Calculated properties

With CCSD(T) with measured sublimation enthalpies, we obtain for the reaction RuCp2(g) + 10 (CH3)2NNH2(g) → Ru(s) + 10 CH3NCH2(g) + 10 HCN(g) + 15 H2(g) a ΔH(298 K) of reaction of 11.03 eV.
With ωB97M-V with measured sublimation enthalpies, we obtain for the reaction Ir(CH2CHCH2)3(g) + 21 N2O(g) → Ir(s) + 9 CO2(g) + 9/2 H2(g) + 21 N2(g) + 3 H2O(g) (remark: this method missed its lab check) a ΔH(298 K) of reaction of -65.19 eV.
Calculations on the reaction MoF5(g) + 5/3 (CH3)3CNH2(g) → Mo(s) + 5/3 CH3C(CH2)CH3(g) + 5/6 N2(g) + 5 HF(g) with CCSD(T) with measured sublimation enthalpies yield a ΔH(298 K) of reaction of 0.75 eV.
With CCSD(T) with measured sublimation enthalpies, we obtain for the reaction Rh(CH2CHCHCH2)Cp(g) + 1/4 CH3CH2OH(g) → Rh(s) + CpH(g) + CH2CHCHCH2(g) + 1/4 CH2CO(g) a ΔH(298 K) of reaction of 0.47 eV.